Simulation summary

Q: What does DFT-r2SCAN give for interstitial O in amorphous In-Ga oxide (In:Ga = 3:1) (at a site where it rests at charge 0 as a peroxide ion, with O bonded to In at 2.11 Å, In at 2.13 Å, and O bonded to In at 2.12 Å, Ga at 2.14 Å) (remark: a learned potential made the glass; not checked against measurements, and a related check on crystals missed; a single hole may be bound too weakly; one site in one model; includes a lasting rearrangement of the glass)?
A: The (1-/0) defect level below the bottom of the conduction band is 0.74 eV, the (2-/1-) defect level below the bottom of the conduction band is 0.67 eV, the (1-/0) defect level above the top of the valence band is 0.55 eV and the (2-/1-) defect level above the top of the valence band is 0.63 eV.

Task: estimate the DFT-HSE06 result for molybdenum on the nitrogen site in freestanding monolayer h-BN (remark: the conduction band edge is a weakly bound state; such values missed their lab check).
Answer: (0/1+) defect level below the bottom of the conduction band 4.72 eV and (1-/0) defect level below the bottom of the conduction band 1.24 eV

Task: estimate the HSE06 (relaxed in HSE06) result for O_i defect in amorphous Ga-Zn oxide, cation ratio Ga:Zn = 2:1 (at a site where it rests at charge 0 as a peroxide ion, with O bonded to Ga at 1.95 Å, Zn at 2.03 Å, Ga at 2.03 Å, and O bonded to Ga at 1.99 Å, Zn at 2.22 Å) (remark: a learned potential made the glass; not checked against measurements, and a related check on crystals missed; one site in one model; a lower form of another sort isn't counted).
Answer: (1-/0) defect level below the bottom of the conduction band 1.17 eV and (1-/0) defect level above the top of the valence band 2.06 eV

Task: estimate the DFT-r2SCAN result for H_i defect in amorphous In-Mg oxide, cation ratio In:Mg = 5:1 (structure 1, 145 atoms per cell) (remark: a learned potential made the glass; not checked against measurements; the RPA puts such levels lower in energy).
Answer: thermodynamic transition level (+1/-1) below EC (most favorable site per charge state, only hydride configurations at q = -1) -1.33 eV

Q: What does DFT-HSE06 give for interstitial O in non-crystalline InGaZnO4 (at a site where it rests at charge 0 as a peroxide ion, with O bonded to Ga at 2.04 Å, Zn at 2.16 Å, In at 2.27 Å, and O bonded to Ga at 2.06 Å, Ga at 2.15 Å, In at 2.42 Å) (remark: a learned potential made the glass; not checked against measurements, and a related check on crystals missed; the RPA puts such levels lower in energy; one site in one model; includes a lasting rearrangement of the glass)?
A: The (2-/0) defect level below the bottom of the conduction band is 0.99 eV.

Task: estimate the DD-PBE0 result for interstitial O in amorphous Ga-Zn oxide (Ga:Zn = 5:1) (mean over sites) (remark: a learned potential made the glass; not checked against measurements, and a related check on crystals missed).
Answer: (2-/0) defect level below the bottom of the conduction band 2.24 eV and (2-/0) defect level above the top of the valence band 2.48 eV

Task: estimate the DD-PBE0 result for O_i defect in amorphous In-Zn oxide, cation ratio In:Zn = 1:5 (site that relaxes to a peroxide ion in charge state 0, with one O bonded to two In at 2.16 and 2.21 Å and the second O to two Zn at 1.97 and 2.00 Å) (remark: a learned potential made the glass; not checked against measurements, and a related check on crystals missed; a single hole may be bound too weakly; one site in one model; includes a lasting rearrangement of the glass; a lower form of another sort isn't counted).
Answer: (1-/0) defect level below the bottom of the conduction band 0.93 eV and (1-/0) defect level above the top of the valence band 1.76 eV

Task: estimate the DFT-HSE06 result for interstitial H in amorphous SnO2 (156-atom sample no. 1) (remark: a learned potential made the glass; not checked against measurements; the RPA puts such levels lower in energy).
Answer: thermodynamic transition level (+1/-1) below EC (most favorable site per charge state, only hydride configurations at q = -1) -1.29 eV and energy separation EC − ET for the +1/-1 transition between the lowest-energy sites of the two charge states -0.58 eV

Task: estimate the HSE06 (relaxed in HSE06) result for O_i defect in amorphous In-Zn oxide, cation ratio In:Zn = 1:2 (at a site where it rests at charge 0 as a peroxide ion, with O bonded to Zn at 1.97 Å, Zn at 2.08 Å, and O bonded to In at 2.13 Å, In at 2.23 Å, Zn at 2.42 Å) (remark: a learned potential made the glass; not checked against measurements, and a related check on crystals missed; the RPA puts such levels lower in energy; one site in one model; includes a lasting rearrangement of the glass).
Answer: (2-/0) defect level below the bottom of the conduction band 0.61 eV

Task: estimate the DFT-r2SCAN result for H_i defect in amorphous In-Ti oxide, cation ratio In:Ti = 5:1 (structure 5, 155 atoms per cell) (remark: a learned potential made the glass; not checked against measurements; the RPA puts such levels lower in energy).
Answer: thermodynamic transition level (+1/-1) below EC (most favorable site per charge state, only hydride configurations at q = -1) -1.03 eV and energy separation EC − ET for the +1/-1 transition between the lowest-energy sites of the two charge states -0.68 eV

Task: estimate the HISS result for interstitial O in amorphous Ga2O3 (at a site where it rests at charge 0 as a peroxide ion, with O bonded to Ga at 1.95 Å, Ga at 1.97 Å, and O bonded to Ga at 1.91 Å, Ga at 2.03 Å) (remark: a learned potential made the glass; not checked against measurements, and a related check on crystals missed; a single hole may be bound too weakly; one site in one model; includes a lasting rearrangement of the glass).
Answer: (2-/1-) defect level below the bottom of the conduction band 2.55 eV and (2-/1-) defect level above the top of the valence band 2.09 eV

Q: What does HISS give for interstitial H in amorphous In-Sb oxide (In:Sb = 5:1) (mean over sites) (remark: a learned potential made the glass; not checked against measurements; some of its traps are shallow in r2SCAN, and may ionise in a larger cell)?
A: The (1-/1+) defect level below the bottom of the conduction band is -0.60 eV and the trap depth below EC of the (+1/-1) level, after any downhill migration hop in each charge state is -0.66 eV.